Calculated properties

Al4AgZnAu4Sr2 [C2/m] / r2SCAN / V/N: 21.0 A^3/atom
Pb2Sn2SeTe3 [R3m], -1% biaxial strain in the (0001) plane / MACE-MPA-0 (machine-learned potential) / V/N: 32.6 A^3/atom